First-principles data

[DFT-PBEsol] Ti3Pd4Al (Pmma, #51), neutral vacancy on the Al sublattice, 32-atom supercell, referenced to the pure elements: ΔEf = 2.10 eV
[PET-MAD-S 1.6 (machine-learned potential)] Ti5TaSb2 (P-4m2, #115), neutral Ta-on-Ti antisite defect (site 1 of 2), 32-atom supercell, referenced to the pure elements: ΔEf = 0.42 eV